First-principles data

4H-silicon carbide, F-on-C substitution, lattice site of multiplicity 2 and Wyckoff letter b, bonded to 4 Si, bond lengths averaging 1.88 Å; DFT-HSE06; F–Si nearest-neighbour bond length for charge -1 1.64 angstrom; F off-site displacement, q = -1 0.86 angstrom
disilicon dinitride oxide in Cmc21, F-on-O substitution; DFT-r2SCAN; F–Si nearest-neighbour bond length for charge -1 1.81 angstrom; F off-site displacement, q = -1 1.53 angstrom